NbGa2Al [I-4m2] | GGA-PBEsol | net moment 0.0 μB per atom
YbIr$_2$Si$_2$ [I4/mmm, #139] | r²SCAN | volume 16 Å³ per atom